First-principles data

crystal; case; theory; remark; bromine-zinc distance in the transition-state geometry, for the bond that forms [angstrom]; hydrogen-fluorine distance in the transition-state geometry, for the bond that forms [angstrom]; r(H-Br) at the TS, bond broken [angstrom]; r(F-Zn) at the TS, bond broken [angstrom]; lower limit of the imaginary vibrational frequency at the transition state [1/cm]
fluorinated wurtzite ZnO(101̄0) with 11.9 F/nm²; ligand transfer F* + HBr → Br* + HF, which hands Br to a top Zn atom (originally bonded to 4 F and 1 O), in-plane supercell area: 1.34 nm2; r²SCAN+rVV10; "the saddle covers only a later part of the step; the surface is metastable, as it has a lower form"; 3.25; 0.98; 2.03; 2.46; 29